r²SCAN run on Ga2O3 [R-3c], corundum-type, [2-1-10] tensile loading, remaining stresses kept at zero (remark: past the first instability in r2SCAN) finished: ρv² of the slowest elastic wave at 11.6% elongation = -12.6 GPa